| formula | space group | case | functional | remark | result |
|---|---|---|---|---|---|
| EuNiSb | Pnma | - | PBE+U | - | formation energy -0.63 eV per atom |
| B2 CoAl | Pm-3m | - | revTPSS | - | volume 11.2 Å³ per atom |
| KLaHf2O6 | P4/mmm | - | vdW-DF | - | calculated band gap 3.55 eV |
| Sr2PtO2S2 | Imm2 | +0.5% uniaxial strain along [001] | DFT (PBEsol) | doubtful | density of states within about 0.2 eV of the Fermi level 0.152 states/eV per atom |
| GeSn2N4 | P21/m | - | MACE-MPA-0 (machine-learned potential) | - | volume 15.5 Å³ per atom |
| orthorhombic ClCuMgP | #25 | at 6 GPa | LDA (VWN) | - | density of states within about 0.2 eV of the Fermi level 0.213 states/eV per atom; mean Fermi velocity 5.172 10⁵ m/s |
| orthorhombic Pt₂Si₃V | #26 | - | PET-OMat-S (machine-learned potential) | - | formation energy -0.59 eV per atom |
| tetragonal CaFe₂O₆Sr | #123 | - | DFT (PBE) | - | largest spin moment on one atom 2.871 μB |
| tetragonal H₂Hf₂Pd | #139 | +3% biaxial strain in the (001) plane, other dimensions held | DFT (PBE) | - | mean distance to the nearest neighbour 2.279 Å; shortest distance from Hf to its first shell of neighbours 2.122 Å; longest distance from Hf to its first shell of neighbours 2.122 Å |
| cubic AgGa₂Ti | #225 | - | SCAN | - | net magnetic moment 0.34 μB per atom |
| OZn | - | -0.8% uniaxial strain along [1-100] | DFT (PBE) | - | energy relative to the unstrained cell 0.298 meV/atom; uniaxial stress, positive in tension -0.930 GPa |
| tetragonal PbS₂Sn | #99 | - | vdW-DF-cx | - | volume 25.1 Å³ per atom |